Compound	Symmetry	Functional	Energy relative to the C2 structure [meV/atom]
ordered Mg<sub>0.5</sub>Zn<sub>0.5</sub>O	P3m1	PBEsol	-15.56